DFT results

At the GGA-PBEsol level, SnGeSeTe (R3m, No. 160) shows an elastic constant C33 of 54.64 GPa, an elastic constant C44 of 39.41 GPa, a Poisson's ratio (Hill average) of 0.227, a longitudinal speed of sound in a polycrystal of 3.646 km/s, a transverse speed of sound in a polycrystal of 2.167 km/s and an elastic Debye temperature of 239.9 K.

At the GGA-PBEsol level, LaCuIn (P6₃/mmc, No. 194) shows an elastic constant C33 of 46.19 GPa, an elastic constant C44 of 28.78 GPa, a Drude plasma energy (mean over directions) of 4.586 eV, a Drude plasma energy (in the basal plane) of 3.980 eV, a Drude plasma energy (along c) of 5.606 eV and a resistivity times mean free path, ρλ (mean over directions) of 11.51 10⁻¹⁶ Ω m².

At the GGA-PBEsol level, Cd₃Pt₄Hg (I4/mmm, No. 139) shows an elastic constant C33 of 215.6 GPa, an elastic constant C44 of 67.79 GPa, a Poisson's ratio (Hill average) of 0.361, a longitudinal speed of sound in a polycrystal of 3.843 km/s, a transverse speed of sound in a polycrystal of 1.790 km/s and an elastic Debye temperature of 234.5 K.

At the GGA-PBEsol level, Tl₂PBi (I4̄2d, No. 122) shows an elastic constant C33 of 51.85 GPa, an elastic constant C44 of 18.56 GPa, a Poisson's ratio (Hill average) of 0.346, a longitudinal speed of sound in a polycrystal of 2.686 km/s, a transverse speed of sound in a polycrystal of 1.303 km/s and an elastic Debye temperature of 135.8 K.

According to HSE12s, CaNiCuSi₂ (I4̄m2, No. 119) has an elastic constant C33 of 172.1 GPa, an elastic constant C44 of 57.84 GPa, a Poisson's ratio (Hill average) of 0.276, a longitudinal speed of sound in a polycrystal of 6.197 km/s, a transverse speed of sound in a polycrystal of 3.448 km/s and an elastic Debye temperature of 456.5 K.

At the GGA-PBEsol level, Ta4Ni3 (P6/mmm) shows an elastic constant C33 of 455.2 GPa, an elastic constant C44 of 95.07 GPa, a highest zone-centre vibration of the computed cell of 332.9 cm⁻¹, a Poisson's ratio (Hill average) of 0.269, a longitudinal speed of sound in a polycrystal of 5.163 km/s and a transverse speed of sound in a polycrystal of 2.904 km/s.

At the GGA-PBEsol level, SrAuSi (P6₃/mmc, No. 194) shows an elastic constant C33 of 82.61 GPa, an elastic constant C44 of 30.22 GPa, a Poisson's ratio (Hill average) of 0.294, a longitudinal speed of sound in a polycrystal of 3.957 km/s, a transverse speed of sound in a polycrystal of 2.138 km/s and an elastic Debye temperature of 246.3 K.

According to HSE, La₃Mg₂Ga (P3̄m1, No. 164) has an elastic constant C33 of 93.21 GPa, an elastic constant C44 of 23.00 GPa, a Poisson's ratio (Hill average) of 0.231, a longitudinal speed of sound in a polycrystal of 3.861 km/s, a transverse speed of sound in a polycrystal of 2.284 km/s and an elastic Debye temperature of 243.6 K.

According to GGA-PBEsol, Pb₂CGe (P6₃mc, No. 186) has an elastic constant C33 of 102.1 GPa, an elastic constant C44 of 16.64 GPa, a Poisson's ratio (Hill average) of 0.354, a longitudinal speed of sound in a polycrystal of 3.103 km/s, a transverse speed of sound in a polycrystal of 1.474 km/s and an elastic Debye temperature of 169.7 K.

At the N12 level, TiPt₄Al₃ (I4/mmm, No. 139) shows an elastic constant C33 of 348.7 GPa, an elastic constant C44 of 60.01 GPa, a Poisson's ratio (Hill average) of 0.385, a longitudinal speed of sound in a polycrystal of 4.496 km/s, a transverse speed of sound in a polycrystal of 1.942 km/s and an elastic Debye temperature of 267.2 K.

At the GGA-PBEsol level, Ru₂CuAl₃ (P4/mmm, No. 123) shows an elastic constant C33 of 319.1 GPa, an elastic constant C44 of 107.1 GPa, a Poisson's ratio (Hill average) of 0.255, a longitudinal speed of sound in a polycrystal of 6.675 km/s, a transverse speed of sound in a polycrystal of 3.829 km/s and an elastic Debye temperature of 537.0 K.

According to DFT-LDA, NaLiSe (P4/nmm, No. 129) has an elastic constant C33 of 62.20 GPa, an elastic constant C44 of 22.06 GPa, a Poisson's ratio (Hill average) of 0.240, a longitudinal speed of sound in a polycrystal of 4.519 km/s, a transverse speed of sound in a polycrystal of 2.644 km/s and an elastic Debye temperature of 328.5 K.